Simulation summary

Within DFT-PBEsol, PbGeO2 (space group Cmc21) is found to have a lowest optical phonon at the zone centre (negative if imaginary) of -75.01 cm⁻¹.

Sn₂Ni₃Au₃ (space group P6̄m2) was studied in DFT-PBEsol, where its volume equals 16 Å³/atom.

MoNbN2 (space group P4/mmm) was studied in DFT-PBEsol, where its density equals 8.852 g/cm³, its mean distance to the nearest neighbour equals 2.166 Å, its lattice constant a equals 3.064 Å, its lattice constant c equals 4.332 Å and its mean distance from the Mo site to its 6 nearest neighbours equals 2.167 Å.

Within PBE+D3(BJ), tungsten sulfoselenide (space group P6̄m2) (-2.4% biaxial strain parallel to (0001)) is found to have a lattice constant a of 3.139 Å, a lattice constant c of 25.16 Å, a density of 9.125 g/cm³, a mean distance to the nearest neighbour of 2.449 Å, a shortest distance from Se to its first shell of neighbours of 2.514 Å and a longest distance from Se to its first shell of neighbours of 2.520 Å.